First-principles data

In the lab, NdSe (Fm-3m) shows an ordered moment of 1.57 μB (cubic, for Nd, 4.2 K).
Task: estimate the LDA result for B1 neodymium monoselenide.
Answer: density of states within about 0.2 eV of the Fermi level 2.525 states/eV per atom, mean Fermi velocity 0.884 10⁵ m/s, spin polarisation near the Fermi level 92.02 % and largest spin moment on one atom 3.835 μB

Task: estimate the PBEsol result for monoclinic Ag2Ni3Sn2 intermetallic (space group C2/m) (-3.6% biaxial strain in the (001) plane).
Answer: volume 16.3 Å³/atom

Task: estimate the vdW-DF2 result for hexagonal VMoN2 (vanadium molybdenum nitride) (space group P6_3/mmc) (remark: doubtful: it includes the strain energy of another functional's geometry).
Answer: formation energy -0.90 eV/atom

Task: estimate the MACE-MPA-0+D3(BJ) (machine-learned potential) result for rhombohedral CdInAlO4 (cadmium indium aluminum oxide) (space group R3m) (at 1.5 GPa).
Answer: volume 12.3 Å³/atom

Q: What does LAK give for LiBaH3 (space group Pm-3m)?
A: The theoretical band gap is 2.98 eV.

Task: estimate the PBEsol result for cubic HfSr2GeO6 (space group Fm-3m).
Answer: theoretical smallest direct gap 4.565 eV

Task: estimate the PBE result for cobalt pentlandite (Co9S8) (+2.25% biaxial strain in the (001) plane, other dimensions held) (remark: doubtful).
Answer: energy relative to the unstrained cell 11.83 meV/atom

Task: estimate the PBEsol result for tetragonal Co2Pd intermetallic (space group P4/mmm) (on the lattice of Co2Cu).
Answer: magnetic moment 1.28 μB/atom

Q: What does PBE give for MgCdS2 (space group R-3m) (-2.4% uniaxial strain along [11-20]) (remark: doubtful)?
A: The electron effective mass is 0.29 m_e.

Q: What does PBEsol give for trigonal B3AlN2P2 (space group P3m1)?
A: The lowest optical phonon at the zone centre (negative if imaginary) is 131.6 cm⁻¹.

In experiments on AlN (P63mc), the band gap is 6.02 eV (298 K, direct).
Task: estimate the HSE06@PBE result for aluminum nitride.
Answer: theoretical band gap 5.60 eV

Q: What does HSE06@PBE give for Hf3ZrO8 (space group Pmm2) (at 2 GPa)?
A: The theoretical smallest direct gap is 6.520 eV.